(001) Bi₅Nb₃O₁₆ surface (P2, monoclinic), alternate slab termination by r2SCAN -> surface energy 1.38 J/m2